Calculated properties

formula & symmetry & method & result \\
\hline
triclinic C10H28Co2N2O18 & P-1 & r2SCAN+U+rVV10 shifted to the HSE06 gap & refractive index at 589 nm (at 32° from c) 1.57; refractive index at 589 nm (at 41° from b) 1.62; refractive index at 589 nm (at 29° from a) 1.70 \\
orthorhombic PaNCl & Pmmn & r2SCAN+rVV10 shifted to the HSE06 gap & refractive index at 589 nm (along a) 3.23; refractive index at 589 nm (along b) 1.75; refractive index at 589 nm (along c) 2.43 \\